DFT results

r2SCAN meta-GGA run on La3Al5O12 in Ia-3d (remark: the crystal is unstable) finished: energy released on reaction with ice = 1.70 eV per molecule
r²SCAN+U run on MgVO3 in Cmcm finished: energy released on reaction with ice = 0.30 eV per molecule
r2SCAN meta-GGA run on α-quartz silica in P3121 finished: energy released on reaction with ice = 0.00 eV per molecule, mass of H₂O taken up from ice in the first step relative to the material's initial mass = 0.00 %
r2SCAN meta-GGA run on V2O(PO4) in I41/amd finished: energy released on reaction with ice = 0.36 eV per molecule, mass of H₂O taken up from ice in the first step relative to the material's initial mass = 3.9 %